Computed values

- titanium tantalum niobium carbide TiTaNbC3 [I4mm, #107], +0.8% (001) biaxial strain: LDA density of states within about 0.2 eV of the Fermi level 0.326 states/eV per atom, energy relative to the unstrained cell 3.133 meV/atom, mean in-plane stress, positive in tension 6.034 GPa